Calculated properties

formula & space group & case & functional & remark & result \\
\hline
SiO$_{2}$(101) [P4$_{1}$2$_{1}$2]/WSe$_{2}$(0001) stack & - & - & r²SCAN+rVV10 & - & W$_{sep}$ 0.344 J/m²; shortest interfacial contact distance 2.66 angstrom; interface dipole 2.05 eV \\
ZrTe(10$\bar{1}$0)/ScSe(100) stack & - & - & r²SCAN+rVV10 & - & W$_{sep}$ 0.988 J/m²; shortest interfacial contact distance 3.03 angstrom; contact potential across the interface 1.63 eV \\
R-3m Bi2Se3(0001) on C2/m In2Si2O7(010) & - & - & r²SCAN+rVV10 with HSE06 band edges & - & valence band offset of the film with respect to the substrate 1.15 eV; conduction band offset of the film with respect to the substrate -3.41 eV \\
Fm-3m Al(111) on Fd-3m Gd2Sn2O7(110) & - & - & r²SCAN+rVV10 & this method failed a lab check: work of separation & W$_{sep}$ 1.13 J/m² \\
MgGaAlTe$_{4}$ & I$\bar{4}$ & partner: Ag(001), face: (2 1 1) & r²SCAN+rVV10 & - & work of adhesion to Ag(001) (r2SCAN+rVV10) 0.93 J/m²; wetting ratio with the silver (001) surface calculated using r2SCAN with the rVV10 van der Waals correction 0.36 \\
CaIr on an a-ZrO$_{2}$ substrate & - & - & r²SCAN with HSE06 band edges & a learned potential made the glass; doubtful & Schottky barrier Φ$_{p}$ 4.31 eV \\
HfN(100)/Ti$_{5}$Si$_{4}$(001) stack & - & - & r²SCAN+rVV10 & - & W$_{sep}$ 2.74 J/m²; shortest interfacial contact distance 1.90 angstrom; contact potential across the interface -1.90 eV \\
Pb$_{3}$Ni on an a-HfO$_{2}$ substrate & - & - & r²SCAN with HSE06 band edges & a learned potential made the glass; doubtful & Schottky barrier Φ$_{p}$ 3.65 eV \\